Simulation summary

At the PET-OMAD-S (machine-learned potential) level, La2AgSi (Fm-3m) shows a polycrystalline shear modulus in the Voigt-Reuss-Hill approximation of 11.10 GPa, an aggregate Young's modulus Y (VRH) of 31.47 GPa, a C11 of 69.47 GPa, a C12 of 60.14 GPa, a C44 of 19.59 GPa and a ν (Hill average) of 0.417.
At the SOGGA level, Mn3NbAg8 (P3m1, trigonal) (at 10 GPa) shows a net magnetic moment μ of 0.91 Bohr magnetons per atom.
According to DFT-HSE06, ordered Ba0.5Sr0.5AgAuSnSe4 (P2, monoclinic) (+1% biaxial strain in the (001) plane) has a first-shell Se bond distance (max.) of 2.566 Å and a relative change in the (001) interplanar spacing of -1.741 %.
At the HSE06+BSE level, FrK2NbO4 (I-42m, tetragonal) (+3% shear strain between [110] and [001]) shows an E_b (lowest direct exciton) of 0.819 eV, a lowest dipole-allowed exciton energy of 4.254 eV and a BSE refractive index at 589 nm of 1.794.